At the PBEsol level, scheelite-type zirconium orthosilicate ((110) biaxial strain, ε∥ = +1.5%, ε⊥ = 0) shows a hole mass (harmonic mean over directions) of 1.578 m_e, an energy relative to the unstrained cell of 6.685 meV/atom and a mean in-plane stress, positive in tension of 7.598 GPa.
At the HSE06+D3 level, triclinic C10H14O4Pt in #2 (remark: doubtful) shows a hole mass (harmonic mean over directions) of 2.252 m_e.
At the PBEsol level, hexagonal CaZnSSe in #186 shows a hole mass (harmonic mean over directions) of 0.547 m_e.
At the mBJ level, tetragonal Ba3PbS4 (barium lead sulfide) in #123 shows a hole mass (harmonic mean over directions) of 0.407 m_e.
According to r²SCAN, monoclinic ordered Ba0.5Sr0.5PbS2 in #10 (remark: doubtful) has a hole mass (harmonic mean over directions) of 0.402 m_e.
According to mBJ, orthorhombic Cu2CdSiTe4 in #40 has a hole mass (harmonic mean over directions) of 0.332 m_e and a median energy of the optical transitions of 3.941 eV.
At the PBEsol level, orthorhombic yttrium orthotantalate in #36 (remark: doubtful) shows a hole mass (harmonic mean over directions) of 2.098 m_e.
At the LDA level, triclinic ZrICl in #1 (ordered, space group P1) shows a hole mass (harmonic mean over directions) of 0.889 m_e.
At the r²SCAN level, orthorhombic WGeO4 in #52 (biaxial ε∥ = -2%, (001) plane) shows a hole mass (harmonic mean over directions) of 3.110 m_e, an energy relative to the unstrained cell of 6.995 meV/atom and a mean in-plane stress, positive in tension of -4.015 GPa.
According to PBEsol, monoclinic K2AuCuSe2 (potassium gold copper selenide) in #12 ((010) biaxial strain, ε∥ = +1.5%, ε⊥ = 0) (remark: doubtful) has a hole mass (harmonic mean over directions) of 0.384 m_e.
According to LDA, Au2Ga2S3Te in C2 (remark: doubtful) has a hole mass (harmonic mean over directions) of 0.466 m_e.
At the AM05 level, orthorhombic caesium lead iodide in #63 (remark: doubtful) shows a hole mass (harmonic mean over directions) of 0.538 m_e.